cubic boron arsenide (BAs) (No. 216), tensile axis [111], superimposed isotropic tension held at 2 GPa, remaining stresses relaxed, with the hydrostatically expanded crystal as the stress and strain reference
functional: DFT-PBEsol
remark: not checked against measurements
ideal tensile strength (first peak of the true stress): 27.0 GPa
engineering tensile strain at the peak stress: 15 %

tungsten (W) (No. 229), periodically ordered alloy containing 1 Y_W per 16 W lattice sites, W15Y (Pm-3m), neutral cell, [100] uniaxial tension with lateral and shear stresses relaxed
functional: DFT-r2SCAN
remark: not checked against measurements; earlier instabilities weren't tested
ideal tensile strength (first peak of the true stress): 28.0 GPa
engineering tensile strain at the peak stress: 15 %
change in the ideal tensile strength from the pure host's: -13.3 %

F in place of Cu at a Σ5 symmetric tilt grain boundary in FCC Cu (boundary plane (310), tilt axis [001]), F boundary coverage Γ = 1/(0.20 nm²), extension normal to the boundary at 0 K with the in-plane lattice clamped, bicrystal with 40 sites, least width 3.6 Å and 12 Å between adjacent boundaries
functional: DFT-PBEsol
remark: not checked against measurements; usually a few % past an instability
ideal tensile strength (the highest normal stress): 13.5 GPa

cubic barium stannate (BaSnO3) (No. 221), cubic perovskite structure, stretched along [111] with the remaining stresses relaxed to zero
functional: DFT-r2SCAN
remark: this method missed its lab check; in r2SCAN an instability sets in before the peak
ideal tensile strength (first peak of the true stress): 38.9 GPa
ratio of the ideal strength to the Young's modulus: 0.152

cubic Mo-Al compound Mo3Al (No. 223), Cr3Si prototype, [110] tensile loading, all other stresses zero
functional: DFT-r2SCAN
remark: this method missed its lab check
ideal tensile strength (first peak of the true stress): 31.7 GPa
ratio of the ideal strength to the Young's modulus: 0.102

AlP (F-43m), in tension along [110], other stresses relaxed
functional: DFT-r2SCAN
remark: this method missed its lab check
ideal tensile strength (first peak of the true stress): 19.0 GPa
ratio of the ideal strength to the Young's modulus: 0.138

hexagonal zirconium diboride (ZrB2) (No. 191), AlB2 prototype, [2-1-10] tensile loading, all other stresses zero
functional: DFT-PBEsol
remark: the same calculation in r2SCAN missed its lab check; in r2SCAN an instability sets in before the peak
ideal tensile strength (first peak of the true stress): 63.0 GPa

perfect crystal of hcp Ru, pulled normal to (21-30) at 0 K with the lateral lattice held and no shear, in its smallest cell, which allows no slip
functional: RPBE
remark: not checked against measurements
ideal tensile strength (the highest normal stress): 40.2 GPa

LiF (Fm-3m), in tension along [111], other stresses relaxed
functional: DFT-PBEsol
remark: the same calculation in r2SCAN missed its lab check; in r2SCAN an instability sets in before the peak
ideal tensile strength (first peak of the true stress): 36.1 GPa

orthorhombic phosphorus (P) (No. 64), A17 structure with a shortest and b longest, pulled along [010], remaining stresses zero
functional: rev-vdW-DF2
remark: the same calculation in r2SCAN+rVV10 missed its lab check; in r2SCAN+rVV10 an instability sets in before the peak
ideal tensile strength (first peak of the true stress): 2.49 GPa

gallium arsenide (GaAs) (No. 216), periodically ordered alloy containing 1 Se_As per 8 As lattice sites, neutral Ga8As7Se supercell, space group F-43m, uniaxial tension along [111], all other stress components relaxed
functional: DFT-PBEsol
remark: not checked against measurements; earlier instabilities weren't tested
ideal tensile strength (first peak of the true stress): 10.0 GPa
engineering tensile strain at the peak stress: 13.8 %
change in the ideal tensile strength from the pure host's: -21.8 %

Σ = 3 (111)/[1-10] symmetric tilt boundary in CsCl-structured RhAl, cutoff 450 eV, 28-site bicrystal, shortest transverse dimension 4.2 Å, GBs spaced 12 Å, strained in tension along the normal at 0 K with transverse lattice vectors frozen
functional: DFT-r2SCAN
remark: not checked against measurements; usually a few % past an instability
ideal tensile strength (the highest normal stress): 20.9 GPa

ZrN (Fm-3m), under a constant hydrostatic pressure of 4 GPa, in tension along [111], other stresses relaxed, stress and strain counted from the hydrostatic state
functional: RPBE
remark: not checked against measurements; in r2SCAN an instability sets in before the peak
ideal tensile strength (first peak of the true stress): 88.1 GPa
engineering tensile strain at the peak stress: 42.5 %

orthorhombic Ag-Sn compound Ag3Sn (No. 59), D0a, b < c < a, uniaxial tension along [001], other stresses relaxed
functional: DFT-r2SCAN
remark: this method missed its lab check; in r2SCAN an instability sets in before the peak
ideal tensile strength (first peak of the true stress): 4.90 GPa
ratio of the ideal strength to the Young's modulus: 0.075

trigonal tin disulfide (SnS2) (No. 164), 1T polytype, pulled in tension in the [2-1-10] direction, other stresses relaxed
functional: HSE06 on r2SCAN+rVV10 geometries
remark: the same calculation in r2SCAN+rVV10 missed its lab check; in r2SCAN+rVV10 an instability sets in before the peak
ideal tensile strength (estimated at r2SCAN+rVV10's peak strain): 12.1 GPa

tetragonal tantalum trialuminide (TaAl3) (No. 139), D022 structure, [111] tensile loading, all other stress components relaxed to zero
functional: DFT-r2SCAN
remark: this method missed its lab check; in r2SCAN an instability sets in before the peak
ideal tensile strength (first peak of the true stress): 23.1 GPa
ratio of the ideal strength to the Young's modulus: 0.082